DFT results

gas-phase ligand exchange Hf(N(CH3)2)4 + BH3 → HfH(N(CH3)2)3 + BH2N(CH3)2 by r2SCAN-D4//ωB97X-D3(BJ) (remark: not checked against measurements) => 298 K enthalpy of the transition structure for elementary step 2 of 2 on the singlet PES relative to infinitely separated reactants -121.6 kJ/mol
gas-phase ligand exchange Rh(MeCp)(chd) + AlH3 → RhH(chd) + AlH2(MeCp), chd: 1,3-cyclohexadiene by r2SCAN-D4//ωB97X-D3(BJ) (remark: not checked against measurements; one step's saddle wasn't found in DFT) => 298 K enthalpy of the transition structure for elementary step 1 of 2 on the singlet PES relative to infinitely separated reactants -2.1 kJ/mol
the gas-phase ligand exchange Ni(CH2CHCH2)Cp + Al(CH3)2Cl → NiCpCl + Al(CH2CHCH2)(CH3)2 by r2SCAN-D4//ωB97X-D3(BJ) (remark: not checked against measurements; spin-contaminated) => 298 K enthalpy of the transition structure for elementary step 1 of 2 on the singlet PES relative to infinitely separated reactants 18.8 kJ/mol
gas-phase reaction Ni(acac)2 + AlH3 → NiH(acac) + AlH2(acac), acac: acetylacetonate by PBE0-D3(BJ)//ωB97X-D3(BJ) (remark: not checked against measurements; a ground state's spin is unsure) => ΔHTS (T = 298 K, triplet, step 2/2, rel. to separated reactants) -149.4 kJ/mol
exchange reaction TiF4(g) + BCl3(g) → TiClF3(g) + BCl2F(g) by CCSD(T)//ωB97X-D3(BJ) (remark: not checked against measurements; part of the path wasn't followed, so the barrier may be higher; its basis overbinds saddles with such heavy atoms, so the barrier is probably too low) => activation enthalpy ΔH‡ at 298 K relative to separated reactants (singlet pathway) 12.6 kJ/mol
gas-phase reaction C6H5NH2 + SiCl(OSiH3)3 → HCl + Si(OSiH3)3(NHC6H5), second reactant: a molecular model of a chloride; surface modeled: silica by PW6B95-D3(BJ)//ωB97X-D3(BJ) (remark: not checked against measurements) => 298 K enthalpy of the transition structure for elementary step 1 of 2 on the singlet PES relative to infinitely separated reactants 35.2 kJ/mol
the gas-phase ligand exchange Ir(CH2CHCHCH2)Cp + AlH3 → IrH(CH2CHCHCH2) + AlH2Cp by PW6B95-D3(BJ)//ωB97X-D3(BJ) (remark: not checked against measurements; one step's saddle wasn't found in DFT) => 298 K enthalpy of the transition structure for elementary step 1 of 2 on the singlet PES relative to infinitely separated reactants 24.4 kJ/mol
gas-phase ligand exchange Ir(EtCp)(chd) + Al(CH3)3 → Ir(CH3)(chd) + Al(EtCp)(CH3)2, chd: 1,3-cyclohexadiene by PW6B95-D3(BJ)//ωB97X-D3(BJ) (remark: not checked against measurements) => 298 K enthalpy of the transition structure for elementary step 1 of 2 on the singlet PES relative to infinitely separated reactants 75.7 kJ/mol
gas-phase reaction Hf(N(CH3)2)3Cp + SiH(NH2)3 → HfH(N(CH3)2)2Cp + Si(NH2)3(N(CH3)2), second reactant: a molecular model of a hydride on nitride; surface modeled: silicon nitride by ωB97M-V//ωB97X-D3(BJ) (remark: not checked against measurements) => 298 K enthalpy of the transition structure for elementary step 2 of 2 on the singlet PES relative to infinitely separated reactants 16.4 kJ/mol
gas-phase reaction between MoO2Cl2 and HCHO yielding the addition product Mo(HCOO)(OH)Cl2 by ωB97M-V//ωB97X-D3(BJ) (remark: not checked against measurements) => ΔHTS (T = 298 K, triplet, step 2/2, rel. to separated reactants) 236.1 kJ/mol
gas-phase reaction HfCl4 + SiH3OSiOSiH3 → Hf(SiCl(OSiH3)2)Cl3, second reactant: a molecular model of a twofold Si, which is a silylene; surface modeled: silica by PBE0-D3(BJ)//ωB97X-D3(BJ) (remark: not checked against measurements) => 298 K enthalpy of the transition structure for elementary step 2 of 2 on the singlet PES relative to infinitely separated reactants -53.7 kJ/mol
protolytic elimination of HF from IrF6 + HI to form IrF5I in the gas phase by r2SCAN-D4//ωB97X-D3(BJ) (remark: the same calculation in ωB97M-V missed its lab check on activation energies; strong spin-orbit coupling is left out) => transition-state enthalpy at 298 K (relative to the separated reactants, quartet path, step 1 of 2) 27.5 kJ/mol
gas-phase oxidative addition of HCl to Ru(dmbd)(CO)2 to give RuH(dmbd)Cl(CO)2, dmbd: 2,3-dimethylbutadiene by r2SCAN-D4//ωB97X-D3(BJ) (remark: the same calculation in ωB97M-V missed its lab check on activation energies; part of the path wasn't followed, so the barrier may be higher; one step's saddle wasn't found in DFT) => 298 K enthalpy of the transition structure for elementary step 2 of 2 on the singlet PES relative to infinitely separated reactants -37.0 kJ/mol
gas-phase reaction between MoOCl4 and BCl3 yielding the addition product Mo(BCl2O)Cl5 by ωB97M-V//ωB97X-D3(BJ) (remark: not checked against measurements) => 298 K enthalpy of the transition structure for elementary step 1 of 2 on the singlet PES relative to infinitely separated reactants 56.9 kJ/mol
the gas-phase oxidative addition Co(CH2CHCH2)(CO)2 + H2 → CoH2(CH2CHCH2)(CO)2 by PBE0-D3(BJ)//ωB97X-D3(BJ) (remark: the same calculation in ωB97M-V missed its lab check on activation energies) => 298 K enthalpy of the transition structure for elementary step 2 of 2 on the singlet PES relative to infinitely separated reactants 27.7 kJ/mol
exchange reaction MoCl5(g) + BH3(g) → MoHCl4(g) + BH2Cl(g) by PW6B95-D3(BJ)//ωB97X-D3(BJ) (remark: not checked against measurements) => transition-state enthalpy at 298 K (relative to the separated reactants, doublet path, step 2 of 2) -44.3 kJ/mol